Computed values

HSE06 (partly with r2SCAN force constants) + T-matrix and Boltzmann transport gives W on C's site in 4H-SiC (P63mc) (4H polytype, hexagonal (h) C site, neutral, W relaxed off the site, like an interstitial beside a vacancy, 1e20 defects/cm³) (remark: the same calculation in r2SCAN missed its lab check; from a small supercell, whose images affect the defect strongly) a mean inverse phonon lifetime at 2 THz from defect-induced force-constant changes alone of 0.29 ns⁻¹, a mean inverse phonon lifetime at 3 THz from defect-induced force-constant changes alone of 1.5 ns⁻¹, a mean inverse phonon lifetime at 4 THz from defect-induced force-constant changes alone of 5.4 ns⁻¹, a mean inverse phonon lifetime at 6 THz from defect-induced force-constant changes alone of 56 ns⁻¹, a mean inverse phonon lifetime at 8 THz from defect-induced force-constant changes alone of 200 ns⁻¹ and a mean inverse phonon lifetime at 12 THz from defect-induced force-constant changes alone of 160 ns⁻¹.